First-principles data

formula; case; method; remark; result
reduced-density amorphous InGaZnO4 (ρ = 4.75 g cm⁻³); O atom (bonded to 1 Ga and 3 Zn at 1.86 to 2.05 Å), non-defective cell, melt-quench realization 5; r²SCAN; "such values missed their lab check; a learned potential made the glass"; "¹⁷O C_Q -2.78 MHz; asymmetry ηQ of the quadrupole coupling tensor 0.42"
amorphous phase of In-Ga-Zn-O with 1:3:6 cation stoichiometry; "O atom (bonded to 2 Ga and 1 Zn; 3.90 Å from the defect) at interstitial H (charge +1; as a hydroxyl; nearest metals Ga at 2.4 Å, Zn at 2.4 Å, Zn at 2.6 Å, Ga at 3.2 Å and Zn at 3.4 Å)"; LAK on r²SCAN geometries; "such values missed their lab check; a learned potential made the glass"; ¹⁷O C_Q 5.37 MHz